Q: What does HSE give for W on Sn's site in rutile SnO2 (P42/mnm) (charge +1, spin 1/2, about D2h symmetry, nucleus: O with 3 Sn at 2.06 to 2.08 Å, 3.8 Å from the atom with the most spin, mean of 4 alike) (remark: sensitive to the k-mesh)?
A: The site-projected net spin of p character (PAW sphere) is 0.006 electrons.

Task: estimate the rev-vdW-DF2 result for the band of the antisymmetric deformation of GeH3 bonded to Ge (2 modes per cell) at the reacting site after the step GeH4(g) → GeH3* + H* (at the two atoms of one dimer (bare Ge and bare Ge)) on clean 2×1-reconstructed Ge(001) surface (cell area 2.6 nm²) (remark: not checked against measurements; the product may have lower forms).
Answer: infrared intensity I⊥ (per cell, field perpendicular to the surface plane) 2.8 km/mol

Q: What does r²SCAN give for an O atom (bonded to 1 In and 2 Ga; 3.51 Å from the defect) at interstitial H (charge +1; as a hydroxyl; nearest metals In at 2.5 Å, Ga at 2.5 Å, Ga at 2.7 Å, Ga at 3.1 Å and Ga at 3.1 Å) in a-InGaO (In:Ga = 1:1) (remark: such values missed their lab check; a learned potential made the glass; includes a lasting rearrangement of the glass; the sign means little, as η is near 1)?
A: The nuclear quadrupole coupling constant C_Q of ¹⁷O is 3.76 MHz and the electric field gradient asymmetry parameter is 0.97.

Task: estimate the rev-vdW-DF2 result for F adatom on F-precovered (14.8 per nm²), Si-terminated Mo₃Si(110) (surface cell area 1.35 nm²) (remark: the surface itself rearranges; the layer has a lower arrangement that the search missed; may include a further rebuilding of the surface).
Answer: net charge of the adsorbed species by Bader analysis -0.83 e, ΔWF on adsorption -0.05 eV and largest harmonic frequency of the adsorbed species 516 1/cm

Task: estimate the harmonic transition-state theory on rev-vdW-DF2 result for the reaction Al(CH3)3* → Al(CH3)2* + CH3* on Ru(0001) precovered with 9.8 O per nm² (1.02 nm² cell) (remark: this method missed its lab check on clean surfaces' barriers; any barrier to entering the layer is left out; no saddle, as the path falls straight to the products; may be too fast, as any rise to the separated fragments isn't counted).
Answer: log10 of the reactive sticking coefficient at 300 °C, neglecting site blocking by the layer 0.0

Task: estimate the DD-PBE0 on HSE06 geometries result for silicon-site boron adjacent to silicon-site magnesium in 4H-SiC (4H polytype, charge -1, spin 1, on the quasi-cubic site of Si and the quasi-cubic site of Si, about C1 symmetry, nucleus: B with 4 C at 1.67 to 1.78 Å, part of the defect, 1.67 Å from the atom with the most spin) (remark: the ground state is unsure; the sign means little, as η is near 1).
Answer: e²qQ/h for ¹¹B -0.48 MHz

Q: What does CCSD(T)//ωB97X-D3(BJ) give for the gas-phase dissociative electron attachment e⁻ + SiCpF3 → SiCpF2 + F⁻ (remark: not checked against measurements)?
A: The 0 K thermochemical limit for the reaction is 3.69 eV.

Q: What does transition-state theory with Eckart tunneling on ωB97M-V//ωB97X-D3(BJ) give for the gas-phase protonolysis (CH3C5H4)Pt(CH3)3 + HCl → Pt(CH₃)₃Cl + CH3C5H5 (MeCpH: 1-methylcyclopentadiene) (remark: this method missed its lab check on rates; a lower saddle may exist)?
A: The log10(k∞/k_coll) at 400 °C is -9.8.